Computed values

## Ca2Mg(PO4)2·2H2O (#2)
r2SCAN shifted to the HSE06 gap results
onset of direct absorption at 1 per μm: 8.22 eV
calculated onset above band gap: 0.74 eV
onset of direct absorption at 10 per μm: 8.90 eV
direct absorption at 589 nm: 0.00 per μm
efficiency of an ideal solar cell 0.5 μm thick by direct absorption: 0.0 %

## GaPO3Se (P1)
DFT-r2SCAN results
bulk over shear modulus: 1.36
longitudinal sound speed: 3.99 km/s
transverse sound speed: 2.43 km/s
mean sound speed: 2.69 km/s
Debye temperature: 307 K
minimum lattice thermal conductivity: 0.72 W/(m K)